First-principles data

Formula; Theory; Remark; Result
antimony adatom on silver (100); transition-state theory on RPBE with r2SCAN+rVV10's prefactor; the same calculation in r2SCAN+rVV10 missed its lab check on barriers; "rate per path of hopping in the easiest direction (25 °C) 1.7 s⁻¹; rate per path of hopping in the easiest direction (100 °C) 470 s⁻¹; rate per path of hopping in the easiest direction (250 °C) 280000 s⁻¹; rate per path of hopping in the easiest direction (400 °C) 9.8e+06 s⁻¹"
rhenium adatom on zinc (0001); transition-state theory on RPBE with r2SCAN+rVV10's prefactor; "the same calculation in r2SCAN+rVV10 missed its lab check on barriers; functionals disagree on its spin"; "rate per path of hopping in the easiest direction (25 °C) 5.2e-06 s⁻¹; rate per path of hopping in the easiest direction (100 °C) 0.021 s⁻¹; rate per path of hopping in the easiest direction (250 °C) 270 s⁻¹; rate per path of hopping in the easiest direction (400 °C) 52000 s⁻¹"
isolated W adatom on Pt(111) under 3% biaxial tensile strain; transition-state theory on PBEsol; "not checked against measurements; the adatom is metastable, as it's lower once it enters or rearranges the surface"; "rate per path of hopping in the easiest direction (25 °C) 100 s⁻¹; rate per path of hopping in the easiest direction (100 °C) 14000 s⁻¹; rate per path of hopping in the easiest direction (250 °C) 3.7e+06 s⁻¹; rate per path of hopping in the easiest direction (400 °C) 8.3e+07 s⁻¹"
a single Co adatom on two layers of pseudomorphic Pd on Ru(0001); transition-state theory on RPBE with r2SCAN+rVV10's prefactor; "not checked against measurements; the added element's arrangement is assumed"; "rate per path of hopping in the easiest direction (25 °C) 2.5e+10 s⁻¹; rate per path of hopping in the easiest direction (100 °C) 5.6e+10 s⁻¹"
a single Zn adatom on monolayer 1T-HfS2; transition-state theory on r2SCAN+rVV10; "this method missed its lab check on barriers; the prefactor is assumed, and may be tenfold off; only a scale, as the barrier is under 3 kT"; "rate per path of hopping in the easiest direction (25 °C) 1.3e+12 s⁻¹; rate per path of hopping in the easiest direction (100 °C) 2.2e+12 s⁻¹; rate per path of hopping in the easiest direction (250 °C) 4.4e+12 s⁻¹; rate per path of hopping in the easiest direction (400 °C) 6.9e+12 s⁻¹"
single F atom adsorbed on monolayer 1T-HfSe2; transition-state theory on rev-vdW-DF2 with r2SCAN+rVV10's prefactor; the same calculation in r2SCAN+rVV10 missed its lab check on barriers; "rate per path of hopping in the easiest direction (25 °C) 0.16 s⁻¹; rate per path of hopping in the easiest direction (100 °C) 80 s⁻¹; rate per path of hopping in the easiest direction (250 °C) 97000 s⁻¹; rate per path of hopping in the easiest direction (400 °C) 5e+06 s⁻¹"
a single Mn adatom on Hf(0001); transition-state theory on r2SCAN+rVV10 with PBEsol's prefactor; "this method missed its lab check on barriers; the adatom is metastable, as it's lower once it enters or rearranges the surface; the slab's magnetism may be an artefact"; "rate per path of hopping in the easiest direction (25 °C) 1.5e+10 s⁻¹; rate per path of hopping in the easiest direction (100 °C) 3.8e+10 s⁻¹"
a single Bi adatom on W(211); transition-state theory on PBEsol; the same calculation in r2SCAN+rVV10 missed its lab check on barriers; "rate per path of hopping in the easiest direction (25 °C) 2.7e+06 s⁻¹; rate per path of hopping in the easiest direction (100 °C) 3.6e+07 s⁻¹; rate per path of hopping in the easiest direction (250 °C) 6.8e+08 s⁻¹; rate per path of hopping in the easiest direction (400 °C) 3.5e+09 s⁻¹"
single W adatom on the Mo(110) surface alloy with 25 at.% Ag in the outermost layer; transition-state theory on PBEsol with r2SCAN+rVV10's prefactor; "not checked against measurements; the adatom is metastable, as it's lower once it enters or rearranges the surface; the added element's arrangement is assumed"; "rate per path of hopping in the easiest direction (25 °C) 3.9e-17 s⁻¹; rate per path of hopping in the easiest direction (100 °C) 2.4e-11 s⁻¹; rate per path of hopping in the easiest direction (250 °C) 9.4e-05 s⁻¹; rate per path of hopping in the easiest direction (400 °C) 0.43 s⁻¹"
zirconium adatom on aluminum (100); transition-state theory on RPBE with r2SCAN+rVV10's prefactor; the same calculation in r2SCAN+rVV10 missed its lab check on barriers; "rate per path of hopping in the easiest direction (25 °C) 48 s⁻¹; rate per path of hopping in the easiest direction (100 °C) 7300 s⁻¹; rate per path of hopping in the easiest direction (250 °C) 2.2e+06 s⁻¹; rate per path of hopping in the easiest direction (400 °C) 5.3e+07 s⁻¹"
adsorbed Cr monomer on clean NiSi(010) (Miller indices referred to the Pnma cell with shortest edge b); transition-state theory on rev-vdW-DF2 with r2SCAN+rVV10's prefactor; "the same calculation in r2SCAN+rVV10 missed its lab check on barriers; the adatom is metastable, as it's lower once it enters or rearranges the surface; the thin slab distorts; the surface is metastable, as it has a lower form"; "rate per path of hopping in the easiest direction (25 °C) 0.00018 s⁻¹; rate per path of hopping in the easiest direction (100 °C) 0.38 s⁻¹; rate per path of hopping in the easiest direction (250 °C) 2300 s⁻¹; rate per path of hopping in the easiest direction (400 °C) 280000 s⁻¹"
a single Ta adatom on Ir(100); transition-state theory on PBEsol with r2SCAN+rVV10's prefactor; the same calculation in r2SCAN+rVV10 missed its lab check on barriers; "rate per path of hopping in the easiest direction (25 °C) 1.1e-14 s⁻¹; rate per path of hopping in the easiest direction (100 °C) 2.2e-09 s⁻¹; rate per path of hopping in the easiest direction (250 °C) 0.0023 s⁻¹; rate per path of hopping in the easiest direction (400 °C) 5.0 s⁻¹"